DFT results

We ran HSE06 hybrid DFT on C on O's site next to N on O's site in alpha-Al2O3 (R-3c) (charge 0, spin 1/2, about C1 symmetry) and found that its combined contribution of all aluminum atoms to the net spin magnetisation is 0.14 electrons, its combined contribution of all carbon atoms to the net spin magnetisation is 0.62 electrons, its combined contribution of all nitrogen atoms to the net spin magnetisation is 0.08 electrons and its combined contribution of all oxygen atoms to the net spin magnetisation is 0.16 electrons.
When As on the Al site ($\mathrm{As_{Al}}$) in AlN (q = -1, S = 1/2, approximate Cs symmetry) is calculated with PBEsol on HSE06 geometries (remark: this charge is never the stable one), the combined contribution of all aluminum atoms to the net spin magnetisation is 0.17 electrons, the combined contribution of all arsenic atoms to the net spin magnetisation is 0.43 electrons and the combined contribution of all nitrogen atoms to the net spin magnetisation is 0.41 electrons.